With r2SCAN, we obtain for cleavage through a sheet of P on Si sites in the (111) plane of Si [Fd-3m] (3.9 P per nm² or 1 per 2 primitive cells of the plane, neutral cell, cut between atomic planes 2.36 Å apart) a cohesive stress at a rigid separation of 2.2 Å of 1.86 GPa.

With r2SCAN with HSE06 band edges, we obtain for a molybdenum dopant on a carbon site in Si2CN4 [Aea2, no. 41] a zero-phonon transition energy for hole capture by the q = -1 defect of 2.99 eV, a reorganisation energy λ for hole capture by a centre of charge -1 of 1.23 eV, a mean energy of the phonons coupled to hole capture by a centre of charge -1 of 83 meV, a classical NMP hole-capture barrier (initial charge state -1) of 0.63 eV and a FWHM at 300 K of the luminescence from hole capture by a centre of charge -1 of 0.79 eV.

Calculations on the first TS in the Sn-O bond-breaking reaction of HF2⁻(aq) with the SnO2 model cluster Sn(OH)3-OSn(OH)3 (2 further explicit waters, etchant at 1 mol/L, a path on which the metal first binds the new group; at this point: Sn-F forms and H transfer) with ωB97M-V/SMD//B3LYP-D4 yield a Wiberg bond order between the central Sn and the leaving O of 0.41, an IAO atomic charge at the Sn centre of 1.97 e, a q_IAO(leaving O) of -0.85 e and a WBI(Sn–F, forming) of 0.04.

With r2SCAN, we obtain for a Ga atom (neighbours O at 1.85, 1.86, 1.86 and 1.88 Å; nearest metal Zn at 2.82 Å; 1.75 Å from the defect) at an O vacancy with one H 3.6 Å away (charge 0; as H on metal; the missing O was bonded to 1 In, 2 Ga and 1 Zn; the metals nearest to the vacant site are Ga at 1.8 Å, Zn at 2.7 Å, Ga at 3.0 Å, Ga at 3.4 Å and Ga at 3.7 Å) in underdense amorphous InGaZnO4 of density 4.75 g/cm³ (remark: a learned potential made the glass; this form is never the stable one in HSE06) an atomic s spin population ρs in the PAW sphere of 0.002 electrons, a p-orbital spin population in the atom's PAW sphere of 0.001 electrons and a d-orbital spin population in the atom's PAW sphere of 0.001 electrons.

With optB88-vdW on rev-vdW-DF2 geometries, we obtain for an ordered monolayer of the phosphonic acid C6H7O3P (R-PO(OH)2 → RPO3* + H2, R = phenyl) on bare Au(111) (4.58 molecules per nm², 2 per cell) (remark: not checked against measurements; without the herringbone reconstruction) a monolayer formation energy per molecule from the uncoated substrate and the vapor (negative values favorable) of 0.64 eV.

Calculations on tungsten grain boundary diffusion in fcc iridium at the Σ9 (221)[1-10] symmetric tilt GB with r2SCAN (remark: this method missed its lab check) yield an Em(W_Ir–V_Ir) along [1-10] of 2.19 eV, an Em(W_Ir–V_Ir) along [11-4] of 2.30 eV, a migration activation energy Em of interstitial(cy) W parallel to [1-10] of 1.68 eV and a migration activation energy Em of interstitial(cy) W parallel to [11-4] of 2.16 eV.

With optB88-vdW//rev-vdW-DF2, we obtain for SiH3N(CH3)2 on Si-terminated TaSi2(10-12) with 11.8 preadsorbed Si atoms per nm² (1.53 nm² surface supercell) (remark: the same calculation in rev-vdW-DF2 missed its lab check on clean surfaces) a chemisorption or physisorption energy (negative if bound) of -1.10 eV.

Calculations on a Ga atom (with a share of the trapped electrons; neighbours O at 1.89, 2.05 and 2.08 Å; H at 2.08 Å; nearest metal Ga at 2.77 Å; 1.44 Å from the defect) at an O vacancy holding one H (charge -1; as H on metal; the missing O was bonded to 4 Ga; nearest metals Ga at 1.4 Å, Ga at 1.8 Å, Ga at 2.3 Å, Ga at 2.5 Å and Ga at 3.3 Å) in amorphous In-Ga-O with In:Ga = 1:5 with r2SCAN (remark: not checked against measurements; a learned potential made the glass; it may ionize in a larger cell; metals trap two of the electrons, and in HSE06 such forms are almost never as stable as charge +1; without the cell's charged background, about 0.2 eV higher per unit of positive charge; with the core hole its sign may differ) yield a Ga 1s BE shift (initial state only) vs. mean Ga BE of the defect-free film of -0.06 eV and a Ga 1s binding energy shift without final-state effects, relative to the same atom in the absence of the defect of -0.25 eV.

Calculations on a Ga atom (bonded to 4 O; 3.47 Å from the defect) at an O vacancy (charge 0; the missing O was bonded to 4 In; nearest metals In at 2.0 Å, In at 2.1 Å, In at 2.2 Å, In at 2.6 Å and Ga at 3.5 Å) in a-In–Ga–Zn–O with cation ratio In:Ga:Zn = 3:1:2 with r2SCAN (remark: such values missed their lab check; a learned potential made the glass; includes a lasting rearrangement of the glass) yield a nuclear quadrupole coupling constant C_Q of ⁷¹Ga of 16.3 MHz and an asymmetry ηQ of the quadrupole coupling tensor of 0.68.

With r2SCAN+rVV10//rev-vdW-DF2, we obtain for the dissociation of adsorbed CH3OH to adsorbed CH3 and OH on the Mo(321) surface with C6H6 preadsorbed at a coverage of 1.2 nm⁻² (1.67 nm² surface supercell) (remark: the same calculation in rev-vdW-DF2 missed its lab check on clean surfaces' barriers; any barrier to entering the layer is left out) an energy of the activated complex relative to the reactant in the gas phase of -0.34 eV.

With PBEsol on HSE06 geometries, we obtain for the complex formed by a zirconium dopant on an aluminum site and a scandium dopant on an aluminum site in AlN (charge 0, spin 1/2, about C1 symmetry, nucleus: Al with 4 N at 1.88 to 1.89 Å, 5.31 Å from the atom with the most spin) an aluminum-27 nuclear quadrupole coupling eQV_zz/h of 1.55 MHz and an atomic spin population (Voronoi partitioning) of 0.005 electrons.

With ωB97M-V//r2SCAN+rVV10, we obtain for the reaction Hf(C2H5)4* → Hf vacancy + Hf(C2H5)4(g) at a top Hf atom (originally bonded to 6 F) on amorphous HfF4 model (surface unit cell of 1.39 nm²) (remark: not checked against measurements; one site of one small amorphous model) an energy to desorb the etch product of 1.52 eV.

Calculations on the reactant complex of the gas-phase ligand exchange WBr5 + SiH3N(CH3)2 → W(N(CH3)2)Br4 + SiH3Br (doublet) with ωB97X-D3(BJ) yield a silicon–bromine distance for the bond that the reaction forms of 3.15 Å and a Si-Br Mayer bond order (bond formed by the reaction) of 0.08.

Calculations on the complex formed by an oxygen dopant on an arsenic site and an arsenic-on-gallium antisite defect in GaAs (charge 0, spin 1/2, about C3v symmetry, nucleus: As with 4 Ga at 2.45 to 2.51 Å, 4.54 Å from the atom with the most spin, mean of 6 alike) with PBEsol on HSE06 geometries (remark: this charge is never the stable one; the cell is far too small for this state) yield a CQ(⁷⁵As) of -28.3 MHz and an atomic spin population (Voronoi partitioning) of 0.013 electrons.

Calculations on the band of the rock of CH2 bonded to C and Si (mixed with the rock of CH2 bonded to two C; the lower in wavenumber of 2 such; one mode per cell) at the reacting site after the step O-H* + Si(nPr)Cl3 → O-Si(nPr)Cl2* + HCl on hydroxylated m-HfO2(-111) (2.3 terminal OH and 2.3 μ-OH per nm²) (1.3 nm² supercell) with PBEsol (remark: such values missed their lab check in r2SCAN+rVV10; the product may have lower forms) yield an ω_harm of 680 cm^-1.

With LAK on r2SCAN geometries, we obtain for a Ga atom (neighbours O at 1.92, 1.93, 2.00 and 2.09 Å; H at 1.56 Å; nearest metal Ga at 2.92 Å; 1.56 Å from the defect) at an O vacancy with one H 3.0 Å away (charge -1; as H on metal; the missing O was bonded to 3 Ga; the metals nearest to the vacant site are Ga at 1.0 Å, Ga at 1.8 Å, Ga at 2.5 Å, Ga at 3.0 Å and Ga at 3.2 Å) in amorphous Ga2O3 (remark: such values missed their lab check; a learned potential made the glass; metals trap two of the electrons; includes a lasting rearrangement of the glass) a nuclear quadrupole coupling constant C_Q of ⁷¹Ga of -27.5 MHz and an asymmetry ηQ of the quadrupole coupling tensor of 0.11.